Computed values

When a Mg–Al defect pair (Mg_Zr–Al_Zr) in monoclinic O₂Zr (P2₁/c, No. 14) is calculated with DFT-HSE06 (remark: shallow levels aren't counted), the lowest stable charge is -3 e.
We ran DFT-HSE06 on a N–B defect pair (N_O–B_Si) in HfO₄Si (I4₁/amd, No. 141) (remark: shallow levels aren't counted) and found that its lowest stable charge is -2 e.
When a P–P defect pair (P_Si–P_Si) in β-N₄Si₃ is calculated with DFT-HSE06 (remark: P_Si–P_Si(-6) may not be converged; some electrons of P_Si–P_Si(-6) may be the host's own; shallow levels aren't counted), the lowest stable charge is -6 e.
When a vacancy–C defect pair (Va_B–C_N) in BN (F4̄3m, No. 216) is calculated with DFT-HSE06 (remark: C_N–v_B(-3) may not be converged; C_N–v_B can rearrange into a lower defect; shallow levels aren't counted), the lowest stable charge is -3 e.
When a Ta–Ca defect pair (Ta_Hf–Ca_Hf) in monoclinic HfO₂ is calculated with DFT-HSE06 (remark: shallow levels aren't counted), the lowest stable charge is -3 e.
When a vacancy–Be defect pair (Va_C–Be_C) in cubic diamond (C) is calculated with DFT-HSE06 (remark: Be_C–v_C(-3) may not be converged; shallow levels aren't counted), the lowest stable charge is -3 e.
When a S–C defect pair (S_O–C_Si) in quartz (O₂Si) (P3₂21, No. 154) is calculated with DFT-HSE06 (remark: C_Si–S_O(-2) can rearrange into a lower defect; some electrons of C_Si–S_O(-2) may be the host's own; C_Si–S_O can rearrange into a lower defect; the host may rearrange around C_Si–S_O(-2); shallow levels aren't counted), the lowest stable charge is -2 e.
We ran DFT-HSE06 on a N–Mg defect pair (N_O–Mg_Ti) in anatase O₂Ti (remark: shallow levels aren't counted) and found that its lowest stable charge is -3 e.